Within PET-MAD-S 1.6 (machine-learned potential), HfZrAg (space group P4/mmm, #123) is found to have a bulk modulus of 100 GPa.
Within HSEsol, Mn3Ir2PdNi6 (space group Pmm2, #25) is found to have a magnetic moment of 1.31 μB/atom.
Within DFT (r2SCAN), Ru2CoAl3 (space group P4/mmm, #123) is found to have a formation energy of -0.66 eV/atom.
Within SG4, CoPt2Ni3Si6 (space group P4mm, #99) is found to have a computed band gap of 0.00 eV.
hexagonal lanthanum oxide (applied [0001]–[1-100] shear of +3.6%) was studied in DFT (r2SCAN) (remark: doubtful), where its electron effective mass equals 1.31 m_e.
BaInAlO4 (space group I4mm, #107) was studied in WC, where its hole mass (harmonic mean over directions) equals 1.609 m_e.
ScPdLiAl (space group I-4m2, #119) was studied in DFT (r2SCAN), where its density of states within about 0.2 eV of the Fermi level equals 0.724 states/eV per atom, its mean Fermi velocity equals 3.439 10⁵ m/s, its shear modulus (Hill average) equals 48.73 GPa, its Young's modulus (Hill average) equals 125.2 GPa, its Poisson's ratio (Hill average) equals 0.284 and its longitudinal speed of sound in a polycrystal equals 5.798 km/s.
Within DFT (r2SCAN), Mo3Ni2AgAl15 (space group Cm, #8) is found to have a volume of 15.2 Å³/atom.
Within DFT (r2SCAN), Ta3W2Nb3 (space group Imm2, #44) (8 GPa) is found to have a density of states within about 0.2 eV of the Fermi level of 0.983 states/eV per atom.
Within DFT-PBEsol, In2Al5As4Bi3 (space group R3m) is found to have a volume of 28.1 Å³/atom.
Within DFT-PBEsol, Nb3WCo2Ge3 (space group Amm2, #38) is found to have a magnetic moment of 0.04 μB/atom.
TiSn2O6 (space group P-31m) was studied in r²SCAN-L, where its computed smallest direct gap equals 2.636 eV.
SrZrTeO6 (space group P312, #149) was studied in r²SCAN0, where its computed smallest direct gap equals 5.939 eV.
tungsten carbide (WC) (space group P4/nmm, #129) ((100) biaxial strain, ε = +0.75%) was studied in MN15-L, where its density of states within about 0.2 eV of the Fermi level equals 0.463 states/eV per atom and its mean Fermi velocity equals 7.409 10⁵ m/s.
Within PET-OMat-S (machine-learned potential), Ca2Pd2InSn3 (space group Cm, #8) (remark: without LO-TO splitting) is found to have a highest zone-center phonon of 168 cm-1.
HfSnS4 (space group C2/m, #12) was studied in r²SCAN+D3(BJ), where its formation energy equals -1.18 eV/atom.
MoFe2B4 (space group Immm, #71) ((001) biaxial strain, ε = -1%) was studied in DFT (r2SCAN), where its magnetic moment equals 0.33 μB/atom.
TiMoTaC3 (space group C2, #5) was studied in MS-PBEl, where its density of states within about 0.4 eV of the Fermi level equals 0.379 states/eV per atom.
BaSrTiS4 (space group I4mm, #107) (with the lattice vectors of BaSrZrS4) was studied in B3PW91, where its computed band gap equals 1.13 eV.
PdSnTeSe3 (space group P21) was studied in DFT-PBEsol, where its volume equals 24.9 Å³/atom.
Within hybrid DFT (HSE06), AcLaTl2Te3Se (space group P1) is found to have a computed band gap of 1.81 eV.
Within hybrid DFT (HSE06), Lu2TaN3O (space group Immm, #71) is found to have a volume of 13.2 Å³/atom.
KBeP (space group P63/mmc) was studied in DFT (LDA), where its electron effective mass equals 0.40 m_e.
Within DFT (r2SCAN), AuSbSe (space group C2/m) is found to have a computed band gap of 0.00 eV.
molybdenum diarsenide (MoAs2) (space group C2/m, #12) ((001) biaxial strain, ε = +1.2%) was studied in DFT (r2SCAN), where its longest distance from As to its first shell of neighbours equals 2.979 Å and its strain normal to the (001) plane equals -0.728 %.
Within hybrid DFT (HSE06), RbAlAsH (space group P6_3mc, #186) (with the lattice vectors of RbAlPH) is found to have a mean distance to the nearest neighbour of 2.099 Å and a mean distance from the As site to its 3 nearest neighbours of 2.431 Å.
Within DFT (LDA), hcp magnesium (space group P6_3/mmc, #194) ((0001) biaxial strain, ε = +2%) is found to have a mean Fermi velocity of 10.27 10⁵ m/s.
C12H10Cl2ZnN2O4 (space group P-1, #2) was studied in r²SCAN+D3(BJ) (remark: doubtful), where its hole mass (harmonic mean over directions) equals 1.518 m_e.
C10H12N2O8S2 (space group P-1, #2) was studied in r²SCAN+D3(BJ), where its formation energy equals -0.46 eV/atom.
Within PET-OMat-S+D3(BJ) (machine-learned potential), Ga6AlAs6Sb (space group R3m, #160) is found to have a bulk modulus of 63 GPa.
Within PBEsol+U, Ag2MnSiSe4 (space group I-4, #82) is found to have a computed band gap of 1.04 eV.
Tl2SrZn2S4 (space group C2/m, #12) was studied in MVS, where its computed smallest direct gap equals 2.443 eV.